DFT results

With PET-OMat-S (machine-learned potential), we obtain for Na₂S₆TeV₃ (space group P6̄2m, hexagonal) a volume of 19.2 Å^3/atom.